Li<sub>5</sub>Cu<sub>3</sub>Mn<sub>4</sub>O<sub>12</sub> [C2/m, monoclinic], double counting: following, bands: pbesol, kelvin: 600 by PBEsol+DMFT at 600 K, paramagnetic -> paramagnetic DFT+DMFT gap 1.5 eV, maximum persistent local magnetic moment along one axis in the paramagnetic state (DMFT) 3.00 μB, largest instantaneous local magnetic moment along one axis from DMFT 3.16 μB